the reaction Hf(NH)Br3* → Hf(NH)Br2* + Br* on Hf/N-terminated HfN(100) by rev-vdW-DF2 => Hf-Br distance in the transition state (breaking bond) 4.28 Å, magnitude of the transition state's imaginary frequency (rigid slab) 23 cm-1, net Bader charge on the adsorbate in the transition state -1.21 e, zero-point correction to the forward barrier -0.01 eV